Computed values

| formula | symmetry | measured | method | theoretical density [g/cm³] | signed distance to the hull of all other phases (positive above) [meV atom⁻¹] | atomization energy per atom [eV per atom] |
|---|---|---|---|---|---|---|
| Cs2GeF6 | P-3m1 | Cs2GeF6 (Fm-3m): density 4.1 g/cm³ (298 K) | r²SCAN | 4.61 | 6 | 4.18 |
| tetragonal KCaP | P4/nmm, #129 | - | r²SCAN | 1.95 | -71 | 3.08 |